Calculated properties

amorphous InGaZnO4 (cooled at 270 K/ps), Zn atom (bonded to 3 O; to 4 O without the defect; 2.33 Å from the defect) at an O vacancy (charge +2; the missing O was bonded to 1 In, 1 Ga and 2 Zn; nearest metals Zn at 1.6 Å, In at 2.3 Å, Zn at 2.3 Å, Ga at 2.7 Å and In at 3.4 Å)
functional: DFT-r2SCAN
remark: not checked against measurements; a learned potential made the glass; without the cell's charged background, about 0.2 eV higher per unit of positive charge; with the core hole its sign may differ
initial-state Zn 1s core-level binding energy shift relative to the Zn average in the defect-free film: 0.84 eV
Zn 1s binding energy shift without final-state effects, relative to the same atom in the absence of the defect: 0.51 eV